First-principles data

r²SCAN+rVV10 run on CsNO3 (Pmmn) finished: volumetric mass density = 3.86 g/cm^3, E_compound − E_competing phases = -148 meV atom⁻¹, cohesive energy (E_coh) = 3.96 eV per atom [lab value: CsNO3 (hexagonal, P31): density 3.69 g/cm³]
DFT (r2SCAN) run on Hg-1212 (Ba2CaCu2HgO6) finished: volumetric mass density = 6.40 g/cm^3, E_compound − E_competing phases = 0 meV atom⁻¹, cohesive energy (E_coh) = 4.50 eV per atom
DFT (r2SCAN) run on GaSiO3 (P-31m) finished: volumetric mass density = 4.24 g/cm^3, E_compound − E_competing phases = 59 meV atom⁻¹, cohesive energy (E_coh) = 5.67 eV per atom
r²SCAN+rVV10 run on Zn3Se2S (Cc) finished: volumetric mass density = 5.00 g/cm^3, E_compound − E_competing phases = 5 meV atom⁻¹, cohesive energy (E_coh) = 3.13 eV per atom
DFT (r2SCAN) run on Zr6AuBi2 (P-62m) finished: volumetric mass density = 9.29 g/cm^3, E_compound − E_competing phases = -25 meV atom⁻¹, cohesive energy (E_coh) = 5.14 eV per atom, D(E_F) = 0.63 per eV per atom
DFT (r2SCAN) run on Ba3Ti3O6(BO3)2 (P31m) finished: volumetric mass density = 4.95 g/cm^3, E_compound − E_competing phases = 12 meV atom⁻¹, cohesive energy (E_coh) = 6.55 eV per atom
DFT (r2SCAN) run on Y3GaN (Pm-3m) finished: volumetric mass density = 5.48 g/cm^3, E_compound − E_competing phases = -15 meV atom⁻¹, cohesive energy (E_coh) = 5.12 eV per atom, D(E_F) = 0.37 per eV per atom
r²SCAN+D4 run on SiNCl (Pca2_1) finished: volumetric mass density = 2.46 g/cm^3, E_compound − E_competing phases = -9 meV atom⁻¹
DFT (r2SCAN) run on Ca3In (P63/m) finished: volumetric mass density = 2.83 g/cm^3, E_compound − E_competing phases = 22 meV atom⁻¹, cohesive energy (E_coh) = 2.53 eV per atom, D(E_F) = 0.61 per eV per atom
r²SCAN+rVV10 run on ordered In0.125Al0.875As (F-43m) finished: volumetric mass density = 4.02 g/cm^3, E_compound − E_competing phases = 8 meV atom⁻¹, cohesive energy (E_coh) = 3.90 eV per atom
DFT (r2SCAN) run on PrPd4Sb2 (P42/mnm) finished: volumetric mass density = 9.74 g/cm^3, E_compound − E_competing phases = 14 meV atom⁻¹, D(E_F) = 0.45 per eV per atom
DFT (r2SCAN) run on CuZr4S8 (P3m1) finished: volumetric mass density = 4.04 g/cm^3, E_compound − E_competing phases = 26 meV atom⁻¹, cohesive energy (E_coh) = 5.51 eV per atom, D(E_F) = 0.41 per eV per atom
DFT (r2SCAN) run on Pr3Cu4Si4 (Immm) finished: volumetric mass density = 6.34 g/cm^3, E_compound − E_competing phases = -11 meV atom⁻¹, D(E_F) = 0.38 per eV per atom
DFT (r2SCAN) run on TiS (P-6m2) finished: volumetric mass density = 4.45 g/cm^3, E_compound − E_competing phases = -124 meV atom⁻¹, D(E_F) = 0.146 per eV per atom [lab value: TiS (hexagonal, P63/mmc): density 4.46 g/cm³ (theoretical density)]
r²SCAN+rVV10 run on CuAsSe (Pnma) finished: volumetric mass density = 5.70 g/cm^3, E_compound − E_competing phases = -29 meV atom⁻¹, cohesive energy (E_coh) = 3.46 eV per atom, D(E_F) = 0.09 per eV per atom [lab value: CuAsSe (Pbcn): density 5.5 g/cm³ (single crystal, measured density)]
DFT (r2SCAN) run on Ba(N3)2 (P21/m) finished: volumetric mass density = 3.23 g/cm^3, E_compound − E_competing phases = 65 meV atom⁻¹, cohesive energy (E_coh) = 4.63 eV per atom [lab value: density 3.22 g/cm³]
DFT (r2SCAN) run on Sm3Ga2Sn3 (Cmcm) finished: volumetric mass density = 7.86 g/cm^3, E_compound − E_competing phases = 20 meV atom⁻¹, D(E_F) = 0.28 per eV per atom
r²SCANh run on KNdO2 (R-3m) finished: volumetric mass density = 5.06 g/cm^3, E_compound − E_competing phases = -124 meV atom⁻¹ [lab value: density 5.16 g/cm³ (α-NaFeO2 type, X-ray density)]
r²SCAN+rVV10 run on β-MgMoO4 finished: volumetric mass density = 3.85 g/cm^3, E_compound − E_competing phases = 18 meV atom⁻¹, cohesive energy (E_coh) = 5.71 eV per atom
DFT (r2SCAN) run on RaSrTi2O6 (I4mm) finished: volumetric mass density = 6.51 g/cm^3, E_compound − E_competing phases = 28 meV atom⁻¹, cohesive energy (E_coh) = 6.31 eV per atom
DFT (r2SCAN) run on ErBe13 (Fm-3c) finished: volumetric mass density = 3.61 g/cm^3, E_compound − E_competing phases = -91 meV atom⁻¹, D(E_F) = 0.17 per eV per atom [lab value: density 3.543 g/cm³ (X-ray density)]
r²SCAN+U run on inverse spinel NiGa2O4 (Imma) finished: volumetric mass density = 6.16 g/cm^3, E_compound − E_competing phases = 6 meV atom⁻¹
r²SCAN+rVV10 run on Ca3PbSe4 (Pmmm) finished: volumetric mass density = 4.99 g/cm^3, E_compound − E_competing phases = 16 meV atom⁻¹, cohesive energy (E_coh) = 4.47 eV per atom
r²SCAN+rVV10 run on Ga2GeS (I-42d) finished: volumetric mass density = 4.65 g/cm^3, E_compound − E_competing phases = 15 meV atom⁻¹, cohesive energy (E_coh) = 3.67 eV per atom